Calculated properties

Formula  Symmetry  Case  Method  Remark  Result  experiment
lead sulfide PbS  F4̄3m  -  PET-OMat-S (machine-learned potential)  doubtful: the cell is unstable against strain in DFT  C11 37.87 GPa; C12 35.81 GPa; C44 -3.41 GPa  -
barium manganese sulfide BaMnS₃  P6₃/mmc  -  PET-OMat-S (machine-learned potential)  -  C11 80.39 GPa; C12 32.69 GPa; C13 22.70 GPa; C33 58.70 GPa; C44 -1.55 GPa  -
Hg2AsBr  P3m1  -  MACE-MPA-0 (machine-learned potential)  -  C11 46.23 GPa; C12 31.74 GPa; C13 14.88 GPa; C33 37.23 GPa; C44 -1.69 GPa  -
Al2ZnSnO6  P-6m2  -  MACE-MPA-0 (machine-learned potential)  -  C11 78.53 GPa; C12 394.8 GPa; C13 83.97 GPa; C33 65.33 GPa; C44 45.82 GPa  -
potassium copper manganese fluoride K₂CuMnF₆  Fm3̄m  -  MACE-MPA-0 (machine-learned potential)  -  C11 -184.2 GPa; C12 184.5 GPa; C44 27.65 GPa  -
LaZn intermetallic  Pm3̄m  -  PET-OMAD-S (machine-learned potential)  -  C11 45.09 GPa; C12 53.06 GPa; C44 29.65 GPa  -
WSnC2  P3m1  -  PET-OMat-S (machine-learned potential)  -  C11 175.4 GPa; C12 99.04 GPa; C13 68.73 GPa; C33 190.2 GPa; C44 -2.38 GPa  -
tin molybdenum sulfide SnMoS₄  P6̄m2  -  PBE+D3(BJ)  doubtful: the cell is unstable against strain in DFT  C11 184.4 GPa; C12 57.78 GPa; C13 9.19 GPa; C33 50.04 GPa; C44 -13.29 GPa  -
Pt  Fm-3m  -  GFN1-xTB (tight binding)  -  C11 198.2 GPa; C12 189.4 GPa; C44 -20.34 GPa  C11 347 GPa (cubic, single crystal, 298 K), C12 250.7 GPa (cubic, single crystal), C44 76 GPa (fcc)
CaZn3O4  R3m  -  rigid-ion Morse (force field)  doubtful: the cell is unstable against strain in DFT  C11 139.6 GPa; C12 104.2 GPa; C13 84.96 GPa; C33 239.8 GPa; C44 -43.69 GPa  -
tin zinc sulfide Sn₄ZnS₅  I4/mmm  -  PET-OMAD-S (machine-learned potential)  -  C11 76.72 GPa; C12 48.29 GPa; C13 16.80 GPa; C33 64.75 GPa; C44 -15.36 GPa  -
Li2O  Pn-3m  -  PBEsol  doubtful: the cell is unstable against strain in DFT  C11 47.56 GPa; C12 56.25 GPa; C44 31.85 GPa  -
Ga1 In2 N2 Sb1  P3m1  -  PET-MAD-S 1.6 (machine-learned potential)  -  C11 145.5 GPa; C12 69.84 GPa; C13 13.23 GPa; C33 105.2 GPa; C44 -1.13 GPa  -
Co1 Ge1 Na2 O4  P3̄m1  -  PET-OMat-S (machine-learned potential)  -  C11 177.3 GPa; C12 42.66 GPa; C13 22.15 GPa; C33 198.3 GPa; C44 -308.7 GPa  -
LiAgBrI  R3m  -  MACE-MPA-0 (machine-learned potential)  -  C11 27.46 GPa; C12 14.80 GPa; C13 11.89 GPa; C33 34.71 GPa; C44 -7.06 GPa  -
AgCu₂Al intermetallic  F4̄3m  -  EAM (force field)  -  C11 76.22 GPa; C12 108.1 GPa; C44 39.73 GPa  -
iron phosphide Fe₄P  Pm3̄m  -  r2SCAN  doubtful  C11 257.3 GPa; C12 38.40 GPa; C44 -66.07 GPa  -
TaNi intermetallic  Pm3̄m  same cell size and shape as TaRu  PET-OMat-S (machine-learned potential)  -  C11 117.5 GPa; C12 136.9 GPa; C44 25.58 GPa  -
lanthanum silicide LaSi₂  P4₁32  -  PBEsol  doubtful: the cell is unstable against strain in DFT  C11 -71.81 GPa; C12 164.4 GPa; C44 25.28 GPa  -
Cl1 F1 Mn1  F4̄3m  -  PBE  not the ground state  C11 145.5 GPa; C12 32.45 GPa; C44 -154.1 GPa; largest local magnetic moment (spin contribution) 4.443 Bohr magnetons  -
Ti  Im-3m  -  PBE  doubtful: the cell is unstable against strain in DFT  C11 90.19 GPa; C12 113.1 GPa; C44 38.90 GPa  -
zirconium tungsten selenide ZrWSe₄  P4/mmm  -  PET-OMat-S (machine-learned potential)  -  C11 99.14 GPa; C12 104.1 GPa; C13 48.22 GPa; C33 175.2 GPa; C44 8.15 GPa  -
Ga1 Sb1 Se2 Te1  R3m  -  PBE+D3(BJ)  doubtful: the cell is unstable against strain in DFT  C11 70.26 GPa; C12 44.85 GPa; C13 26.96 GPa; C33 43.10 GPa; C44 -2.06 GPa  -
InSbSTe2  R3m  -  optB88-vdW  -  C11 38.68 GPa; C12 54.99 GPa; C13 17.19 GPa; C33 33.22 GPa; C44 -0.04 GPa  -
Ag3CuBr4  R-3m  -  PET-OMAD-S (machine-learned potential)  -  C11 43.50 GPa; C12 64.48 GPa; C13 48.90 GPa; C33 72.74 GPa; C44 13.87 GPa  -
cesium sulfide Cs₂S  P6₃/mmc  same cell size and shape as Cs₂Se  PBEsol  -  C11 19.45 GPa; C12 20.20 GPa; C13 4.27 GPa; C33 16.60 GPa; C44 9.09 GPa  -
titanium germanide TiGe  F4̄3m  -  RPBE  doubtful: the cell is unstable against strain in DFT  C11 47.06 GPa; C12 59.98 GPa; C44 -9.37 GPa  -
HfGa₂ intermetallic  P6/mmm  -  PBE  doubtful: the cell is unstable against strain in DFT  C11 132.2 GPa; C12 71.54 GPa; C13 123.9 GPa; C33 81.47 GPa; C44 58.51 GPa  -
indium aluminum gallium selenide In₂AlGaSe₆  R3  -  MACE-MPA-0 (machine-learned potential)  -  C11 72.87 GPa; C12 67.69 GPa; C13 26.51 GPa; C33 63.68 GPa; C44 -6.69 GPa  -
TiNiCd intermetallic  P6̄2m  -  SevenNet-0 (machine-learned potential)  doubtful: it relaxed to a cell whose proportions differ from the given one's by over 8%  C11 131.2 GPa; C12 146.1 GPa; C13 113.0 GPa; C33 124.2 GPa; C44 38.42 GPa  -
cesium sodium fluoride Cs₂NaF₃  P3̄m1  -  PBEsol  -  C11 35.75 GPa; C12 26.24 GPa; C13 21.29 GPa; C33 48.37 GPa; C44 16.97 GPa  -
CoNi₂ intermetallic  Fm3̄m  -  SevenNet-0 (machine-learned potential)  -  C11 143.5 GPa; C12 144.2 GPa; C44 13.74 GPa  -